HSE06 on r²SCAN geometries gives InP (space group F-43m) doped with Si to 1.2×10²¹ cm⁻³ (6.25% substitution of P) (periodically arranged neutral impurities, cell dimensions from r2SCAN+rVV10 for the undoped crystal, no spin-orbit interaction) (remark: not checked against measurements) a depth of the Fermi level below the VBM of 0.238 eV and an EC − EF of 1.535 eV. HSE06-D3(BJ)//r²SCAN+rVV10 with a ωB97M-V cluster correction predicts that the etch step (*O)3Si(OH) + HF(g) → (*O)3SiF + H2O(g) (HF replacing OH) on α-quartz SiO2(10-10) with 7.6 vicinal silanols per nm² (periodic slab with a lateral area of 1.31 nm²) (remark: r2SCAN+rVV10 missed its lab check on barriers) has an activation energy from the adsorbed state of 1.29 eV, an E(TS) − E(separated reactants) of 0.68 eV and a reverse activation barrier with respect to the adsorbed final state of 1.41 eV. r2SCAN meta-GGA predicts that an O atom (bonded to 1 In and 2 Ga; 2.85 Å from the defect) at an O vacancy holding two H (charge +2; as one H on metal and a hydroxyl; the missing O was bonded to 2 Ga and 2 Zn; nearest metals Ga at 1.8 Å, Ga at 1.9 Å, Zn at 2.6 Å, Zn at 3.4 Å and Zn at 3.6 Å) in low-density non-crystalline InGaZnO4 (mass density 5.24 g/cm³) (remark: such values missed their lab check; a learned potential made the glass; includes a lasting rearrangement of the glass) has a ¹⁷O quadrupolar coupling constant C_Q of 5.59 MHz and a quadrupolar asymmetry parameter ηQ of 0.38. r²SCAN+rVV10 gives Mg-Hf co-doped h-BN-like AlN (16.7% Mg, 16.7% Hf of cation sites), constrained to be planar (zero stress, one Al32Mg8Hf8N48 special quasirandom structure (SQS)) (remark: not checked against measurements) an energy relative to the wurtzite-type (B4) structure of 91.7 meV per formula unit. r²SCAN+rVV10 predicts that H2O adsorbed on an amorphous Si3N4 surface carrying 4.3 F and 4.3 NH per nm² (intact molecule, surface coverage 0.86 nm^-2) (remark: not checked against measurements; one small patch, and a learned potential made the glass; the surface is metastable, as it has a lower form; at best metastable, as a reacted form is lower in r2SCAN+rVV10) has an adsorption energy (negative if bound) of -0.62 eV. harmonic transition-state theory on rev-vdW-DF2 gives the reaction Ir(CH3C(O)CC(CH3)O)(acac)2* → Ir(acac)2* + CH3C(O)CC(CH3)O* on Ir(111) (acac: acetylacetonate) (remark: this method missed its lab check on barriers) a log10 of the forward rate constant in s⁻¹ at 200 °C of 6.4, a log10 of the forward rate constant in s⁻¹ at 300 °C of 7.6, a log10 of the forward rate constant in s⁻¹ at 400 °C of 8.5 and a log10 of the reverse rate coefficient in s⁻¹ per surface site at 300 °C, for unit coverages of the reacting species of 2.4. r²SCAN + Boltzmann transport gives CrB-type ScSi [Cmcm] (remark: this method missed its lab check) a phonon-limited electrical resistivity along a at 373 K of 62.0 micro-ohm cm, a b-axis phonon-limited resistivity at 373 K of 39.3 micro-ohm cm, a c-axis phonon-limited resistivity at 373 K of 11.5 micro-ohm cm and a direction-averaged phonon-limited resistivity at 373 K of 23.4 micro-ohm cm. r²SCAN with spin–orbit coupling predicts that Re2C [P63/mmc] (r2SCAN structure) has an average Fermi velocity of 8.30 ×10⁵ m/s. harmonic transition-state theory on RPBE//rev-vdW-DF2 gives the conversion of adsorbed CHCHCHC and adsorbed oxygen into adsorbed CCHCHC and adsorbed OH on Rh(111) a lg(kf/s⁻¹) at 200 °C, site-normalised, unit coverages of -0.1, a lg(kf/s⁻¹) at 300 °C, site-normalised, unit coverages of 2.2, a lg(kf/s⁻¹) at 400 °C, site-normalised, unit coverages of 3.9 and a log10 of the reverse rate coefficient in s⁻¹ per surface site at 300 °C, for unit coverages of the reacting species of 2.5. HSE06 hybrid DFT predicts that an all-amorphous HfO2/In2O3 layer stack (interface-1) (remark: one small model of the interface; this method missed its lab check) has a VBO, E_VBM(a-In2O3) − E_VBM(a-HfO2) of 0.30 eV and a conduction band minimum of amorphous HfO2 relative to the conduction band minimum of amorphous In2O3 of 3.22 eV. PBEsol on r²SCAN+rVV10 geometries predicts that a substrate-free HfO2 film with a thickness of 6 cation layers, cut parallel to the (001) plane of the polar Pca21 crystal (polar axis c, with 2 × (OH⁻ added on the positive face and H⁺ added on the negative face) per 26 Å² cell, faces named by its polarization as cut) (remark: not checked against measurements; the film left that phase as it relaxed, and what it became depends on the search) has a surface excess energy per unit area relative to the parent crystal and gaseous H2O at 0 K, averaged over both sides of 0.255 J m-2 and a formation energy relative to monoclinic P21/c bulk and gas-phase H2O at 0 K of 129.4 meV per cation. ωB97M-V//ωB97X-D3(BJ) predicts that the gas-phase dissociation IrH(PF3)3⁻ → IrH(PF3)2 + PF3⁻ (remark: not checked against measurements) has a D(0 K) of 4.66 eV. CCSD(T)//ωB97X-D3(BJ) predicts that gaseous OsOF (name: fluorooxoosmium) (remark: not checked against measurements; a ground state's spin is unsure) has an adiabatic ionisation potential (AIP) of 9.55 eV. r²SCAN+rVV10 gives Si2H6 adsorbed on bare Si0.5Ge0.5(100), with buckled dimers (p(2×2)) (coverage 0.82 per nm², intact) (remark: one random arrangement of the alloy; at best metastable, as a reacted form is lower in r2SCAN+rVV10) a ΔE_vac on adsorption of -0.47 eV. r²SCAN with spin–orbit coupling gives LiRuGa2 [Fm-3m] (remark: not checked against measurements) a ρ₀λ product (constant mean free path approximation) of 8.83 ×10⁻¹⁶ Ω m². HSE06 (partly with r²SCAN force constants) + T-matrix and Boltzmann transport gives a substitutional tin impurity at the aluminum site in aluminum nitride (defects of charge -1 at 1×10²⁰ cm⁻³, 300 K, single-mode relaxation time approximation, no scattering by free electrons or holes) (remark: the same calculation in r2SCAN missed its lab check on dopants that give free carriers; the defect's scattering is probably a little low) a frequency below which phonons carry 50% of the heat of 6.5 THz and a phonon mean free path Λ corresponding to a normalized cumulative thermal conductivity of 50% of 47 nm. r²SCAN+rVV10 on rescaled rev-vdW-DF2 geometries predicts that Ru(0001) with subsurface interstitial O (1.7 O/nm², most stable site at a depth of 2.15–4.3 Å) (remark: the same calculation in rev-vdW-DF2 missed its lab check on pure metals) has a ΔE_abs of O vs. gas-phase H2O − H2 (negative = exothermic) of 3.65 eV and a relative energy (on-surface oxygen taken as zero) of 4.33 eV. rev-vdW-DF2 on r²SCAN+rVV10 geometries gives one Ni atom on a free-standing 1H-MoSe2 monolayer with an Se tetravacancy, two adjacent sites vacant in both the top and bottom faces (remark: not checked against measurements; leaving the opening costs more) a through-plane migration barrier across the sheet from the landing site of 0.33 eV. PBEsol on HSE06 geometries gives a vacant silicon site in 3C-silicon carbide [F-43m] (3C polytype, charge -1, spin 3/2, about Td symmetry, nucleus: Si with 4 C at 1.88 to 1.89 Å, 4.65 Å from the atom with the most spin, mean of 12 alike) a Voronoi spin population of the atom of 0.005 electrons. r2SCAN meta-GGA gives a Ga atom (bonded to 4 O; to 5 O without the defect; 3.30 Å from the defect) at interstitial H (charge -1; as a hydroxyl; nearest metals Ga at 2.5 Å, In at 2.7 Å, Ga at 2.8 Å, In at 3.1 Å and Ga at 3.3 Å) in amorphous ternary oxide containing indium and gallium in a mole ratio of 1 to 1 (remark: such values missed their lab check; a learned potential made the glass; it may ionize in a larger cell; metals trap two of the electrons, and in HSE06 such forms are almost never as stable as charge +1; includes a lasting rearrangement of the glass) a C_Q (e²qQ/h) of ⁷¹Ga of -15.8 MHz and a quadrupolar asymmetry parameter ηQ of 0.48. HSE06 (partly with r²SCAN force constants) + T-matrix and Boltzmann transport gives a substitutional arsenic impurity at the oxygen site in corundum (aluminum oxide) (defect charge -1, conc. 1E20 cm-3, w/o free-carrier scattering, directional avg.) (remark: the same calculation in r2SCAN missed its lab check on dopants that give free carriers; the defect's scattering is probably a little low) a κ_lat(200 K) of 36.9 W m-1 K-1, a κ_lat(400 K) of 18.6 W m-1 K-1 and a κ_lat(600 K) of 13.2 W m-1 K-1. transition-state theory on rev-vdW-DF2//r²SCAN+rVV10 gives the reaction HfCp(NMe2)3 → C11H22HfN3* + H* (by C-H scission; HfCp(NMe2)3 = (cyclopentadienyl)tris(dimethylamido)hafnium) at a full inhibitor layer of benzotriazole (bound by benzotriazole → C6H5N3*; 2.0 per nm²) on W(110) (clean surface) (supercell area 1.48 nm², p_gas = 10 Pa) (remark: not checked against measurements; a product has no bond to the surface, and might desorb; an unconfirmed saddle; assumes that the H is carried off; with estimated vibrations) a log10 of the net rate per site in s⁻¹ at 150 °C, ignoring competing reactions of -6.6, a log10 of the net rate per site in s⁻¹ at 250 °C, ignoring competing reactions of -6.7 and a log10 of the net rate per site in s⁻¹ at 350 °C, ignoring competing reactions of -6.7. ωB97M-V/SMD//B3LYP-D4 gives aqueous Si-O scission with H2PO4⁻ as the etching species (Si(OH)3-OSi(OH)3 cluster for SiO2) (3 additional explicit H₂O, etchant at 1 mol L⁻¹, associative reaction path) (remark: this method missed its lab check; the change with temperature is unreliable) a Gibbs free energy barrier at 80 °C (largest rise from the reactants or any preceding minimum) of 68.2 kJ mol⁻¹, a log10 of the Eyring rate constant per bond (s⁻¹) at 80 °C and 1 M etchant of 2.8, a Gibbs free energy barrier at 160 °C (largest rise from the reactants or any preceding minimum) of 86.8 kJ mol⁻¹ and a log10 of the Eyring rate constant per bond (s⁻¹) at 160 °C and 1 M etchant of 2.5. RPBE//rev-vdW-DF2 predicts that Al(CH3)2I adsorbed on the Mo (111) facet (remark: the same calculation in rev-vdW-DF2 missed its lab check; some starts fell apart, so it may be short-lived) has an adsorption energy E_ads (negative = bound) of -2.29 eV and a formation energy referenced to solid Al and gas-phase CH4, HI and H2 of -1.95 eV. transition-state theory on rev-vdW-DF2//r²SCAN+rVV10 predicts that the reaction O-H* + MoO2Cl2 → O-MoO2Cl* + HCl (first ligand exchange) on Ge(100)-(2×1) with each dimer carrying OH on one atom and H on the other, OH always on the same side of the row (1.28 nm² slab cell) (remark: r2SCAN+rVV10 missed its lab check on barriers) has a lg(r/s⁻¹) per free surface site, gas → TS, 1 Torr, 200 °C of 4.4, a lg(r/s⁻¹) per free surface site, gas → TS, 1 Torr, 300 °C of 3.6, a lg(r/s⁻¹) per free surface site, gas → TS, 1 Torr, 400 °C of 3.1, a log10(k/s⁻¹) from the adsorbed state at 100 °C of 5.5, a log10(k/s⁻¹) from the adsorbed state at 200 °C of 7.0 and a log10(k/s⁻¹) from the adsorbed state at 300 °C of 8.0. RPBE//r²SCAN+rVV10 gives a full inhibitor layer of 3-hexyne (bound by hexyne → C6H9* + ½ H2) on Co(0001) (clean surface) (lateral cell area 1.47 nm², 3.4 molecules per square nanometre) (remark: r2SCAN+rVV10 missed its lab check on layers' densities and losses) a mean reaction energy per molecule of 0.13 eV and a reaction energy for reinstating the most weakly bound molecule in the layer of 1.40 eV. r2SCAN meta-GGA gives an O atom (bonded to 4 Zn at 1.94 to 2.01 Å) in amorphous In-Ga-Zn oxide (In:Ga:Zn = 1:1:2) (defect-free, quenched sample 3) (remark: such values missed their lab check; a learned potential made the glass; the sign means little, as η is near 1) a ¹⁷O quadrupolar coupling constant C_Q of -1.75 MHz and a quadrupolar asymmetry parameter ηQ of 0.96. r²SCAN + harmonic transition-state theory gives a Si dangling bond (backed by three Si, a centre of the Pb family) near the interface of SiO2 on Si0.75Ge0.25(110) strained to Si (0.9 Å into the Si0.75Ge0.25 from interface 1, total charge +1, reaction: Si-H + H in a bond of the channel → bare Si + H2) (remark: one path at one site in one model; only H's modes are counted; no tunnelling; the same calculation in HSE06 missed its lab check) a factor by which the forward reaction is faster with hydrogen than with deuterium at 125 °C of 2.1, a factor by which the forward reaction is faster with hydrogen than with deuterium at 400 °C of 1.7, a KIE (kH/kD) of the reverse reaction at 125 °C of 2.3 and a KIE (kH/kD) of the reverse reaction at 400 °C of 2.1. r²SCAN with a full core hole predicts that an O atom (neighbours Ga at 1.91 Å (which has 4 O), Zn at 1.93 Å (4 O), Zn at 1.95 Å (4 O), Zn at 2.00 Å (3 O)) in amorphous In-Ga-Zn oxide (In:Ga:Zn = 1:1:4) (defect-free, quenched sample 1, 1 eV broadening, energy scale calibrated to ZnO's measured peak) (remark: not checked against measurements; a learned potential made the glass) has an O K-edge XAS peak cross-section (1st of 3 peaks) of 1.25 Mb, an O K-edge XAS intensity at the top of peak 2 of 3 (as a cross section) of 0.94 Mb and a maximum cross-section of the 3rd of 3 peaks in the O K-edge absorption spectrum of 0.44 Mb. LAK gives O replacing N in the TiN(001) / a-Ta2O5 / TiN(001) stack (at a depth of 4.2 Å into the electrode from interface 1, bonded to 6 Ti, 8.6×10¹³ cm⁻²) (remark: one site in one model; not checked against measurements) a defect formation energy at the electrode Fermi level, referenced to O2 and N2 molecules of -1.79 eV. transition-state theory on optB88-vdW//r²SCAN+rVV10 gives the reaction Ru(tmm)(CO)3 → Ru(tmm)(CO)2* + CO* (Ru(tmm)(CO)3 = tricarbonyl(trimethylenemethane)ruthenium) on bare TiN(100) (1.16 nm² cell, gas at 10 Pa) (remark: r2SCAN+rVV10 missed its lab check on sticking probabilities) an Ea(from adsorbed state, 250 °C) in the Arrhenius rate law of 0.66 eV, a decadic logarithm of the rate coefficient in s⁻¹ for reaction out of the adsorbed state at 250 °C of 6.7, a log10 of the back-reaction rate constant in s⁻¹ at 250 °C of 3.8 and a log10(r_fwd / s⁻¹) per site at 250 °C, reverse reaction neglected of 3.1. ωB97M-V//ωB97X-D3(BJ) gives the gas-phase dissociative electron attachment e⁻ + SnH(OMe) → SnH + OCH3⁻ (remark: not checked against measurements) a thermochemical threshold Eth(0 K) of 1.75 eV.